Calculated properties

When the point defect Rh(Al) in α-aluminium trifluoride (space group R-3c, #167) is calculated with HSE06 (remark: this charge state isn't settled), the minimum Rh–F interatomic distance in charge state -1 is 2.00 Å, the off-center displacement of Rh (charge state -1) is 0.00 Å, the minimum Rh–F interatomic distance in charge state -2 is 2.21 Å and the off-center displacement of Rh (charge state -2) is 0.00 Å.